First-principles data

HSE06 run on CuHf2V6O18 (space group P-1) finished: E_f = -2.63 eV/atom
r2SCAN run on monoclinic ScHf3N5 (space group P21/m, #11) finished: E_f = -1.89 eV/atom
r2SCAN run on monoclinic Ag3O(SO4) (space group Cc, #9) finished: E_f = -0.72 eV/atom
r2SCAN run on rhombohedral Sc7AlN8 (space group R-3m, #166) finished: E_f = -2.05 eV/atom
r2SCAN run on rhombohedral PdSi9 (space group R-3m, #166) finished: E_f = -0.06 eV/atom
r²SCAN+rVV10 run on monoclinic Nb5V7O30 (space group P2, #3) finished: E_f = -2.70 eV/atom
r²SCAN+rVV10 run on RbSiF5 (space group P21) finished: E_f = -3.44 eV/atom
r2SCAN run on triclinic RbLiMg2Al2V4Si16O48 (space group P-1, #2) finished: E_f = -2.91 eV/atom